Computed values

Compound; Symmetry; Case; Functional; Calculated smallest direct gap [eV]
ordered Ga0.5Al0.5Te0.125Se0.875; P3m1; [11-20] axis strained by +2%, remaining dimensions unchanged; DD-RSH-CAM+SOC; 1.837